First-principles data

- Pt (111), bare, MoCl5 adsorbed on a full inhibitor layer of acetylacetone (enol) (bound by Hacac → C5H7O2* + ½ H2; 2.4 per nm²), A = 1.67 nm² per cell: transition-state theory on r2SCAN+rVV10 (remark: not checked against measurements; with estimated vibrations) Arrhenius activation energy of molecular desorption (400 °C) 1.10 eV, log10 of the prefactor of molecular desorption in s⁻¹ (400 °C) 18.2, log10 of the rate constant of molecular desorption in s⁻¹ (250 °C) 7.6, log10 of the rate constant of molecular desorption in s⁻¹ (400 °C) 10.0, log10 of the rate constant of molecular desorption in s⁻¹ (550 °C) 11.4
- Cu(hfac)2 adsorbed on Al-terminated θ-CuAl2(001) precovered with 3.8 CH3 per nm², 1.83 nm² cell, hfac: hexafluoroacetylacetonate: RPBE//rev-vdW-DF2 (remark: the same calculation in rev-vdW-DF2 missed its lab check on clean surfaces; the surface itself rearranges; it may split as it lands; the search may have missed a lower arrangement of the layer; it binds differently on the clean surface) change in adsorption energy from the clean surface (positive if weaker) 1.67 eV
- deprotonation of [NbOF2(OH)(H2O)2] to [NbOF2(OH)2(H2O)]⁻ and H⁺ in aqueous solution: r2SCAN-D4/SMD//B3LYP-D4 with no outer waters and a literature proton hydration energy (remark: the same calculation in ωB97M-V/SMD missed its lab check; the method's mean absolute error on like measurements is 4.0 log units) pKa at 25 °C 4.2
- reaction Ni(Cp)* → Ni(cyclo[CCHCHCHCH])* + H* on Si-terminated NiSi2(111): RPBE//rev-vdW-DF2 activation barrier from the adsorbed reactant 1.77 eV
- ligand exchange [Ni(H2O)6]²⁺ + C2H2O2S²⁻ ⇄ [Ni(C2H2O2S)(H2O)4]⁰ + 2 H2O in aqueous medium, ligand, in any protonation state: thioglycolate: r2SCAN-D4/SMD//B3LYP-D4 with no outer waters (remark: the same calculation in ωB97M-V/SMD missed its lab check; the method's mean absolute error on like measurements is 8.8 log units) log10 of the binding constant at 25 °C 24.7
- atomic Cl adsorbed on hydroxylated β-Ga2O3(010), with 5.8 terminal OH and 5.8 bridging OH per nm², coverage 0.73 per nm²: rev-vdW-DF2//r2SCAN+rVV10 (remark: not checked against measurements) adsorption energy (negative if bound) -0.99 eV, adsorption energy (against half a free Cl2 molecule) 0.43 eV
- amorphous In-Ga-Zn oxide (In:Ga:Zn = 1:2:1), O atom (neighbours Ga at 1.83 Å (which has 4 O), Ga at 1.89 Å (4 O), Zn at 1.92 Å (4 O); 2.41 Å from the defect) at an O vacancy (charge 0; the missing O was bonded to 3 Ga; nearest metals Ga at 1.5 Å, Ga at 1.7 Å, Ga at 2.6 Å, Ga at 3.4 Å and Zn at 3.4 Å): r2SCAN with a full core hole (remark: such values missed their lab check; a learned potential made the glass) shift of the onset of the O K-edge absorption (relative to the same atom without the defect) 0.07 eV, shift of the centroid of the O K-edge absorption (relative to the same atom without the defect) -0.24 eV
- reaction Al(CH3CH(CH2)CH3)3Cl* + Ti(CH3)Cl2* → Al(CH3CH(CH2)CH3)2Cl* + Ti(CH3CH(CH2)CH3)(CH3)Cl2* on Al-terminated γ-TiAl(110): r2SCAN+rVV10//rev-vdW-DF2 (remark: the same calculation in rev-vdW-DF2 missed its lab check; the energy of spin polarization is rev-vdW-DF2's; the slab's lower magnetic state isn't used) activation barrier from the separately adsorbed reactants 0.83 eV
- clean surface of InGaZnO4 in the amorphous phase, intact adsorbed aniline, surface concentration Γ = 0.86 nm⁻²: r2SCAN on r2SCAN+rVV10 geometries (remark: one small patch, and a learned potential made the glass) shift of the vacuum level by the adsorbate (relative to the adsorbate-free surface) -1.03 eV
- wurtzite GaN alloyed with La at 33.3% of the cation sites, (0001)-oriented film at 0% biaxial strain, single Ga32La16N48 special quasirandom structure, monodomain: DFT (LDA) (remark: not checked against measurements) piezoelectric constant e33 1.15 C/m², piezoelectric constant e31 -1.25 C/m², piezoelectric constant e15 -0.85 C/m², piezoelectric constant e31,f of a clamped film -1.82 C/m²
- Hf0.5Zr0.5O2:Lu (Pca2₁, 12.5% cation-site substitution, 3.12% of O sites vacant for charge balance), fully relaxed at zero stress, one Hf14Zr14Lu4O62 special quasirandom structure, uniform switching path that exchanges the polar and spacer layers: r2SCAN+rVV10 (remark: not checked against measurements) switching barrier 40.2 meV per formula unit, energy of the reversed state relative to the start, with the dopants left in place 36.4 meV per formula unit, spontaneous polarization (half the charge switched along c) 41.7 μC/cm²
- gas-phase oxidative addition of NH3 to RhCl(CO)2 to form RhH(NH2)Cl(CO)2: PW6B95-D3(BJ)//ωB97X-D3(BJ) (remark: the same calculation in ωB97M-V missed its lab check on activation energies) activation enthalpy at 298 K (from separated reactants, singlet path) 60.9 kJ/mol
- wurtzite GaN (P63mc), C on N's site, in the growth that favours it most, with chemical potentials relative to the elements of 0 eV for C and -1.3 eV for N: r2SCAN with HSE06 band edges (remark: not checked against measurements) formation energy with Fermi level at valence band top (charge 0) 2.57 eV, formation energy with Fermi level at valence band top (charge -1) 3.55 eV, formation energy with Fermi level in mid gap 1.95 eV
- Ag(111) + 10.4 Cl/nm² (adsorbed on the bare surface), surface area of 0.86 nm² per cell: r2SCAN+rVV10 (remark: a rebuilt layer, which a real surface needn't reach) mean Bader charge before the modification (surface Ag bonded to 2 Cl of the added atoms) -0.02 e, mean Bader charge after the modification (surface Ag bonded to 2 Cl of the added atoms) 0.29 e, mean length of the intact back bonds to Ag before the modification (surface Ag bonded to 2 Cl of the added atoms) 2.881 Å, mean length of the intact back bonds to Ag after the modification (surface Ag bonded to 2 Cl of the added atoms) 2.900 Å
- the reaction AlH(CH3)2Cl* → AlH(CH3)2* + Cl* on Al/Ir-terminated IrAl(110): r2SCAN+rVV10//rev-vdW-DF2 (remark: this method puts whole depositions too far uphill; a bond is so stretched that an adsorbate may be little more than its pieces) reaction energy (each species adsorbed separately) 0.30 eV
- zinc-blende BP (F-43m, No. 216), Cu at the B position: r2SCAN with HSE06 band edges + a polaron self-interaction correction (remark: less sure for a partly filled d or f shell; may be too deep; this method missed its lab check) transition level above valence band (-1/-2) 1.71 eV, transition level below conduction band (-1/-2) 0.25 eV
- reaction MoO2(acac)2(g) + 1/6 O3(g) → Mo(s) + 7/2 CH3CHO(g) + 3 CO(g), acac: acetylacetonate: optB88-vdW//rev-vdW-DF2 (remark: this method missed its lab check, putting depositions too far uphill) electronic reaction energy 5.55 eV, reaction free energy with each gas at 1 bar (200 °C) 0.84 eV, reaction free energy with each gas at 1 bar (300 °C) -0.04 eV, reaction free energy with each gas at 1 bar (400 °C) -0.92 eV
- cluster of 4 Mg atoms on W(110), lowest-energy geometry found, no chemical reaction with the support: RPBE (remark: the same calculation in r2SCAN+rVV10 missed its lab check) binding energy per atom against isolated adatoms (positive if bound) 0.07 eV, energy per atom relative to the bulk metal -0.50 eV, binding energy per atom against free atoms (positive if bound) 1.84 eV, energy to split into adsorbed clusters of 2 and 2 atoms 0.16 eV
- Ru (0001), bare, bis(dimethylamino)dimethylsilane adsorbed, A = 1.01 nm² per cell: optB88-vdW//r2SCAN+rVV10 (remark: not checked against measurements) molecular adsorption energy (negative if bound) -1.66 eV
- gas-phase dissociation CH2SiMe3 → CH3Si(CH)(CH3)2 + H, parent molecule: trimethylsilylmethyl radical: B2GP-PLYP-D3(BJ)//ωB97X-D3(BJ) (remark: not checked against measurements) bond dissociation energy at 0 K 4.33 eV
- Nb(CH2)/NbSi2(10-12) (Si-terminated): RPBE//rev-vdW-DF2 (remark: the same calculation in rev-vdW-DF2 missed its lab check) formation energy (against Nb(s), CH4(g) and H2(g)) 0.99 eV
- clean (0001) surface of ruthenium in comparison with amorphous SiO2 bearing 4.1 OH per square nanometer, initial uptake of bis(2,4-dimethylpentadienyl)ruthenium after the inhibitor aniline (100 Pa; a layer with a one-molecule gap in each cell wherever it stays), under 10 Pa of precursor: transition-state theory on rev-vdW-DF2//r2SCAN+rVV10 (no better than guessing on published processes) (remark: this method missed its lab check on sticking probabilities; first steps on ideal surfaces, not a film's selectivity; one patch of a glass that a learned potential made; the slab has a lower form; this approach missed its lab check on selectivity; uptake on Ru(0001) may be too high; uptake on SiO2 is rough) log10 of the uptake rate on Ru(0001) over that on SiO2 (150 °C) 9.5, log10 of the uptake rate on Ru(0001) over that on SiO2 (250 °C) 8.4, log10 of the uptake rate on Ru(0001) over that on SiO2 (350 °C) 7.9
- SiC (4H polytype, (0001) surface, each top Si singly H-terminated), etch step (*C)2SiF2 + HF(g) → (*C)SiF3 + *CH (HF breaking the Si-C back bond; once the site has reacted with 1 HF), simulation cell of 0.98 nm²: r2SCAN+rVV10 (remark: not checked against measurements; on the hexagonally stacked one of this polytype's two terraces; other bonds change too) reaction energy (from the separated reactants to the product) -0.97 eV
- the reaction SiCl2CH3* → SiClCH3* + Cl* on Si-terminated C54-TiSi2(111): rev-vdW-DF2 (remark: this method missed its lab check) activation barrier from the adsorbed reactant 0.14 eV